Calculated properties

According to DFT-r2SCAN, an O atom (bonded to 4 In; 2.74 Å from the defect) at interstitial H (charge -1; as H on metal; nearest metals In at 1.8 Å, In at 2.0 Å, In at 3.1 Å, In at 3.2 Å and In at 3.2 Å) in amorphous In₂O₃ (remark: such values missed their lab check; a learned potential made the glass; usually not the lowest form at this charge) has a NQCC C_Q for ¹⁷O of 2.83 MHz and a η_Q of 0.74.
According to rev-vdW-DF2//r²SCAN+rVV10, the removal of one surface atom as HfF4(g) on fluorinated monoclinic HfO₂(001) carrying 7.6 μ-F per nm², after 5.7 HF per nm² have adsorbed (1.05 nm² cell) (remark: not checked against measurements; a rebuilt layer, which a real surface needn't reach; an upper bound; the starting surface has a lower form) has a lowest-energy removal cost among the sites examined, any ligands taken off the surface of 3.82 eV.